We ran rev-vdW-DF2 on the dissociation of adsorbed SiCl3 into adsorbed SiCl2 and Cl on Ru(0001) (remark: this method missed its lab check) and found that its activation barrier from the adsorbed reactant is 0.13 eV. We ran r2SCAN+rVV10//rev-vdW-DF2 on the reaction Mo(CH2CHCH2)Cp(CO)2* → Mo(cyclo[CCHCHCHCH])(CH2CHCH2)(CO)2* + H* on Mo(110) (remark: the same calculation in rev-vdW-DF2 missed its lab check; it probably has a faster way to split) and found that its activation barrier from the adsorbed reactant is 1.10 eV and its energy of the transition state relative to the gas-phase reactant is -4.65 eV.